formula  system  method  remark  result
clean Mo(110)  I atom (in I3Ti; bonded to Ti, and to 3 Mo of the surface; one of 3 alike) of reacted TiI4 (split into I3Ti (on Mo) and I (on Mo)), adsorbate coverage of 0.89 per nm²  r²SCAN ΔSCF on r²SCAN+rVV10 geometries  its lab check passed, but had no case like this; other products may be lower  BE(I 3d5/2) relative to the Fermi edge with single-line experimental calibration 620.51 eV
bare bixbyite In2O3(111)  I atom (in H2ISi; bonded to Si) of reacted SiH2I2 (split into H2ISi (on O) and I (on In)), coverage 0.56 per nm²  HSE06 ΔSCF on r²SCAN+rVV10 geometries  its lab check passed, but had no case like this; other products may be lower  I 3d5/2 binding energy (referenced to the vacuum level of the adsorbate-free surface, calibrated to one measured line) 626.17 eV
clean Cu(111)  I atom (bonded to 3 Cu of the surface; one of 3 alike) of reacted SbI3 (split into Sb (on Cu) and 3 × I (on Cu)), adsorbate coverage of 1.14 per nm²  RPBE ΔSCF on r²SCAN+rVV10 geometries  its lab check passed, but had no case like this; other products may be lower  BE(I 3d5/2) relative to the Fermi edge with single-line experimental calibration 619.43 eV